Calculated properties

Task: estimate the PBEsol result for aluminum at the Σ13 (510) symmetric tilt boundary about the [001] axis in fcc copper (1.02 solute atoms per nm²) (remark: the same calculation in r2SCAN missed its lab check).
Answer: segregation energy at the most favorable segregation site, referenced to the lowest-energy bulk Cu site (negative means segregation is favorable) -0.25 eV